Simulation summary

1. Ag2CdSiSe3Te in Cm: HSE06 volume 27 Å³ per atom
2. SrAg2PbS4 in I-42m, under uniaxial strain of +0.75% in the [100] direction: HSE06 volume 24 Å³ per atom
3. AgSc2AsSe2 in I-4m2: r²SCAN volume 28 Å³ per atom
4. Ba2NiCd in R3m: vdW-DF3-opt2 volume 37 Å³ per atom
5. Al2CO in I-42d: MACE-MPA-0 (machine-learned potential) volume 11 Å³ per atom
6. Ta3W2Ru in P4/mmm: SOGGA volume 16 Å³ per atom
7. Ge5C in P-6m2: PET-OMAD-S (machine-learned potential) volume 19 Å³ per atom
8. LaPdNi4 in Cmmm: r²SCAN volume 15 Å³ per atom
9. K2PbBi2 in Ibam: HISS volume 44 Å³ per atom
10. Mo5Ru3 in P4/mmm: PBEsol volume 15 Å³ per atom
11. Sn7STe6 in R-3m: SevenNet-0 (machine-learned potential) volume 32 Å³ per atom
12. CsBaCO3F in P-6m2: r²SCAN volume 20 Å³ per atom
13. Ni2CuAl3 in Cmmm, at 10 GPa: PBEsol volume 11 Å³ per atom
14. Ga3AlSb3As in Cm: r2SCAN-L volume 27 Å³ per atom
15. Bi3SbSe2Te4 in Pm: r2SCAN+D3(BJ) volume 32 Å³ per atom
16. RhCu in P4mm: r²SCAN volume 13 Å³ per atom